[PBEsol on r2SCAN geometries] rhodium silicide RhSi (Pnma, No. 62), Cu in solid solution, rich limits from the elemental reference phases or the onset of spontaneous vacancy formation, neglecting secondary compound phases (remark: the same calculation in r2SCAN missed its lab check): activation energy for Si-vacancy-mediated diffusion at equilibrium under Rh-rich conditions, referenced to the most stable site = 1.91 eV, equilibrium activation energy Q for diffusion via Si vacancies in the Si-rich limit, measured from its lowest-energy site = 6.37 eV